Computed values

wurtzite AlN in P6$_3$mc, Ga$_\text{Al}$–Sc$_\text{Al}$ center, charge 0 by r2SCAN → Bader charge of one N atom 1.2 Å from the defect center -2.07 e, Bader charge of one N atom 2.1 Å from the defect center -2.27 e, N Bader charge averaged over 2 atoms located 2.5 Å from the center of the defect -2.21 e, Bader charge of one N atom 3.1 Å from the defect center -2.27 e, Bader charge of one N atom 3.2 Å from the defect center -2.27 e, Bader charge of one N atom 3.4 Å from the defect center -2.22 e
(101)-oriented α-cristobalite SiO$_2$ with a single-silanol surface concentration of 4.9 × 10¹⁴ cm⁻², N atom (in C8H19HfN2O2; bonded to 2 C and Hf; one of 2 alike) of the adsorbed product of the step O-Hf(NEtMe)3* + AcOH → O-Hf(NEtMe)2(OAc)* + HNEtMe (earlier: Hf(NEtMe)4 binds at O-H and loses NEtMe as HNEtMe), coverage 0.61 per nm² by r2SCAN on r2SCAN+rVV10 geometries (remark: the product may have lower forms) → ground-state Bader charge of N -1.30 e, q$_{Bader}$(N) with the core hole (hole charge included) -1.20 e, adsorbate's uptake of Bader electrons in response to core ionisation (overstates the charge transfer) 0.11
cubic GaAs, N$_\text{As}$–S$_\text{As}$ center, charge +1, atom: N with 4 Ga at 2.03 to 2.10 Å, part of the defect by r2SCAN → ground-state Bader charge of N -1.34 e
fluorinated wurtzite ZnO(10-10), with 11.9 F per nm², N atom (bonded to 2 C and Si, and to Zn of the surface) of intact adsorbed SiMe2(NMe2)2, coverage 0.75 per nm² by r2SCAN on r2SCAN+rVV10 geometries (remark: the surface is metastable, as it has a lower form; a bond of the surface opens) → ground-state Bader charge of N -1.49 e, q$_{Bader}$(N) with the core hole (hole charge included) -1.31 e, adsorbate's uptake of Bader electrons in response to core ionisation (overstates the charge transfer) 0.14
pristine TiN (100) facet, surface N atom (bonded to 5 Ti, and to Si of the adsorbate; level with the adsorbate-free surface's top heavy atom) beside intact adsorbed SiH2, coverage 0.86 per nm² by r2SCAN on r2SCAN+rVV10 geometries → ground-state Bader charge of N -2.03 e, q$_{Bader}$(N) with the core hole (hole charge included) -1.65 e
Ti$_5$Si$_3$ in P6$_3$/mcm, N diffusing interstitially, at the highest saddle for diffusion along [001], N next to 3 Ti by r2SCAN → q$_{Bader}$(N) -1.56 e, nitrogen atomic volume V from Bader partitioning 13.6 Å³
pristine monoclinic HfO$_2$(-111), N atom (in C6H18N3Zr; bonded to 2 C and Zr, and to Hf of the surface; one of 2 alike) of the adsorbed product of the step Zr(NMe2)4 → Zr(NMe2)3* + NMe2*, coverage 0.76 per nm² by r2SCAN on r2SCAN+rVV10 geometries (remark: the product may have lower forms) → ground-state Bader charge of N -1.34 e, q$_{Bader}$(N) with the core hole (hole charge included) -1.23 e, adsorbate's uptake of Bader electrons in response to core ionisation (overstates the charge transfer) 0.24, initial-state N 1s CLS range over like atoms (max − min) 0.28 eV
hexagonal BN, Si$_\text{B}$–Vac$_\text{B}$ center, at the measured lattice, charge -2 by r2SCAN → Bader charge of one N atom 0.8 Å from the defect center -2.22 e, Bader charge of one B atom 1.8 Å from the defect center 2.23 e, Bader charge of one B atom 2.2 Å from the defect center 2.24 e, Bader charge of one N atom 2.3 Å from the defect center -2.13 e, Bader charge of one N atom 2.4 Å from the defect center -2.26 e, Bader charge of one N atom 2.6 Å from the defect center -2.26 e
wurtzite GaN, As$_\text{N}$–Vac$_\text{Ga}$ center, charge -3 by r2SCAN → N Bader charge averaged over 2 atoms located 2.5 Å from the center of the defect -1.60 e, Bader charge of one N atom 2.6 Å from the defect center -1.61 e, Ga Bader charge averaged over 3 atoms located 2.7 Å from the center of the defect 1.26 e, Bader charge of one Ga atom 3.1 Å from the defect center 1.62 e, Ga Bader charge averaged over 4 atoms located 3.2 Å from the center of the defect 1.61 e, Ga Bader charge averaged over 2 atoms located 3.5 Å from the center of the defect 1.62 e
Ge(100)-p(2×2) (clean, buckled dimers), N atom (bonded to 2 C and Zr, and to Ge of the surface; one of 2 alike) of intact adsorbed ZrCp(NMe2)3, coverage 0.78 per nm² by r2SCAN on r2SCAN+rVV10 geometries → ground-state Bader charge of N -1.28 e, q$_{Bader}$(N) with the core hole (hole charge included) -1.22 e, adsorbate's uptake of Bader electrons in response to core ionisation (overstates the charge transfer) 0.31, initial-state N 1s CLS range over like atoms (max − min) 0.09 eV
Ru(0001), with a quarter layer of O in hcp hollows (2×2), N atom (bonded to 2 C and Hf; N-C 1.45 to 1.46 Å, N-Hf 2.06 Å) of intact adsorbed Hf(NEt2)4, coverage 0.57 per nm² by r2SCAN on r2SCAN+rVV10 geometries → ground-state Bader charge of N -1.28 e
monoclinic ZrO$_2$ in P2$_1$/c, Ge$_\text{Zr}$–N$_\text{O}$ center, charge +1, on the O site with 3 Zr at 2.05 to 2.16 Å, atom: N with 1 O at 1.49 Å, 1 Ge at 1.88 Å and 2 Zr at 2.26 to 2.44 Å, part of the defect by r2SCAN → ground-state Bader charge of N -0.87 e
O(2×1)/Mo(110) with threefold-hollow adsorption at θ_O = 0.5, N atom (in C12H30HfN3; bonded to 2 C and Hf; one of 3 alike) of reacted Hf(NEt2)4 (split into C12H30HfN3 (on O) and C4H10N (on Mo)), coverage 0.55 per nm² by r2SCAN on r2SCAN+rVV10 geometries (remark: other products may be lower) → ground-state Bader charge of N -1.28 e, q$_{Bader}$(N) with the core hole (hole charge included) -1.20 e, adsorbate's uptake of Bader electrons in response to core ionisation (overstates the charge transfer) 0.44, initial-state N 1s CLS range over like atoms (max − min) 0.12 eV
Si$_2$N$_2$O in Cmc2$_1$, Al$_\text{Si}$–C$_\text{N}$ center, charge 0 by r2SCAN → Bader charge of one N atom 2.2 Å from the defect center (lower value of the 2 types at that distance) -2.31 e, q$_{Bader}$(N) for one atom 2.2 Å from the defect center (higher of 2 distinct values at this distance) -2.22 e, Bader charge of one O atom 2.2 Å from the defect center -1.62 e, Bader charge of one Si atom 2.4 Å from the defect center 3.07 e, Bader charge of one Si atom 2.5 Å from the defect center 3.07 e, Bader charge of one N atom 3.0 Å from the defect center -2.30 e
bare β-Si3N4(10-10), surface N atom (bonded to 3 Si; 2.0 Å below the adsorbate-free surface's top heavy atom; N-Si 1.72 to 1.75 Å) beside reacted InMe3 (split into CH3In (on N) and 2 × CH3 (on Si)), coverage 0.76 per nm² by r2SCAN on r2SCAN+rVV10 geometries (remark: other products may be lower) → ground-state Bader charge of N -2.33 e, q$_{Bader}$(N) with the core hole (hole charge included) -1.74 e
p(2×2) asymmetric-dimer phase of clean Si$_{0.5}$Ge$_{0.5}$(100), N atom (bonded to 2 C and Hf; one of 2 alike) of intact adsorbed HfCp(NMe2)3, coverage 0.82 per nm² by r2SCAN on r2SCAN+rVV10 geometries (remark: one random arrangement of the alloy; partly dissociated, with a bond stretched by over 18%; at best metastable, as a reacted form is lower) → ground-state Bader charge of N -1.30 e, q$_{Bader}$(N) with the core hole (hole charge included) -1.21 e, adsorbate's uptake of Bader electrons in response to core ionisation (overstates the charge transfer) 0.19, initial-state N 1s CLS range over like atoms (max − min) 0.06 eV
orthorhombic Hf$_{0.5}$Zr$_{0.5}$O$_2$ slab between the (111) surfaces of two TiN electrodes, with a further 5.6 O atoms per square nanometre, added N atom (bonded to 2 Hf at 2.01 to 2.08 Å and 2 Zr at 2.07 to 2.40 Å; 4.0 Å into the orthorhombic Hf0.5Zr0.5O2 from the electrode's outer plane that the polarization points towards) at N on O's site (4.0 Å into the orthorhombic Hf0.5Zr0.5O2 from the electrode's outer plane that the polarization points towards) in a stack by r2SCAN (remark: one small model of the interface; the oxide has a head-to-head domain wall) → ground-state Bader charge of N -1.69 e, core-hole-induced increase in on-site electron occupation for bands within about 1 eV of E$_F$ 0.00
hexagonal La2O3 in P-3m1, N on O's site next to Zr on La's site, charge 0, on the O site with 4 La at 2.37 to 2.45 Å, atom: N with 1 Zr at 1.97 Å and 3 La at 2.39 Å, part of the defect by r2SCAN → ground-state Bader charge of N -1.64 e
amorphous Al2O3 with 7.2 OH per nm², N atom (bonded to 2 H and C, and to Al of the surface; donating an H bond to O) of intact adsorbed (3-aminopropyl)triethoxysilane, coverage 0.45 per nm² by r2SCAN on r2SCAN+rVV10 geometries (remark: one small patch, and a learned potential made the glass; the surface is metastable, as it has a lower form) → ground-state Bader charge of N -1.32 e, q$_{Bader}$(N) with the core hole (hole charge included) -1.30 e, adsorbate's uptake of Bader electrons in response to core ionisation (overstates the charge transfer) 0.12